Simulation summary

Q: What does DFT-PBEsol give for interfacial diffusion of Nb at the Cu(111)/β-Si3N4(0001) coincidence interface (coincidence-site match of 9:1 surface cells, θ = 0°, Si3N4 strain -0.3%, -0.3%) (remark: the same calculation in r2SCAN missed its lab check; an idealized interface)?
A: The migration energy of the Nb–vacancy pair on Cu sites along [-101] is 1.82 eV and the migration energy of the Nb–vacancy pair on Cu sites along [1-21] is 1.82 eV.